## Ti2NbZn (space group P4/mmm), Ta substituting for Nb, 1 in 8
DFT-HSE06 results
N(E) within ~0.4 eV of EF: 0.698 states/eV per atom

## Mo1 N1 Na5 O4 (space group Cmcm), sulfur dopant on a nitrogen site (S(N)), 1/4 substitution
DFT-PBEsol results
total spin magnetic moment of the cell: 1 μ_B

## Mo1 Te2 (space group P-6m2), nanosheet, 2 monolayers
EV93 results
electron effective mass m*: 0.54 mₑ

## Ba1 Pt1 Ti1 (space group P4/nmm), (101)-oriented surface, t_film = 11.6 Å
r2SCAN+SOC results
remark: doubtful: it includes the strain energy of another functional's geometry
surface energy γ: 1.02 J/m^2

## Co1 Mn2 Ni1 (space group I-4m2)
MEAM (force field) results
C44: 75.08 GPa
Poisson's ratio (Voigt–Reuss–Hill average): 0.343
longitudinal wave speed cL in a polycrystal: 5.442 km s⁻¹
shear sound speed (polycrystalline): 2.662 km s⁻¹
elastic Debye temperature θD: 393.4 K

## N1 Nb3 (space group Pnma), (100)-oriented surface, t_film = 8.2 Å
DFT-r2SCAN results
N(E) within ~0.2 eV of EF: 0.564 states/eV per atom

## Mo3 S5 Te1 (space group Cm), nanosheet, 1-layer slab
optB86b-vdW results
remark: doubtful
conduction band minimum below the vacuum level: 3.79 eV

## Ni4 P2 Zr1 (space group P42/mnm)
r2SCAN+rVV10 results
remark: doubtful: it includes the strain energy of another functional's geometry
formation energy from the elements: -0.86 eV/atom